Computed values

a (111) superlattice of perovskite SrTiO3 and LaAlO3, 3 and 1 cation planes in turn, stress-free, space group P1, pseudocubic axes a ≤ b ≤ c
functional: r2SCAN+rVV10
remark: not checked against measurements; the cell is polar, so this may be a frozen ferroelectric's response; omits the quantum motion that keeps real SrTiO3 non-polar
ionic polarization P$_{ion}$ (nominal charges): 4.9 μC cm⁻²

Sc/F co-substituted rutile TiO$_{2}$ (1 Ti-site Sc and 1 O-site F per 16 f.u.), most stable ordering identified (Cm), optimized at zero stress, undistorted rutile axes labeled so that a ≤ b
functional: PBEsol
remark: not checked against measurements; functionals disagree on how polar it is; the cell is polar, so this may be a frozen ferroelectric's response; undoped rutile TiO2 comes out much too soft; includes local shifts around the defects
ionic polarization P$_{ion}$ (nominal charges): 8.6 μC cm⁻²

a (110) superlattice of perovskite SrTiO3 and SrHfO3, 1 and 1 cation planes in turn, stress-free, space group P21, pseudocubic axes a ≤ b
functional: PBEsol
remark: not checked against measurements; the cell is polar, so this may be a frozen ferroelectric's response; omits the quantum motion that keeps real SrTiO3 non-polar
ionic polarization P$_{ion}$ (nominal charges): 15.3 μC cm⁻²

rutile cell of 16 TiO$_{2}$ formula units with 2 Ti replaced with Er and 1 O atom removed, lowest-energy configuration found, relaxed to zero stress, space group P1, parent rutile axes with a ≤ b
functional: r2SCAN+rVV10
remark: not checked against measurements; the rutile cell can't hold a distortion that may lower it; the cell is polar, so this may be a frozen ferroelectric's response; undoped rutile TiO2 comes out much too soft; includes local shifts around the defects
ionic polarization P$_{ion}$ (nominal charges): 11.2 μC cm⁻²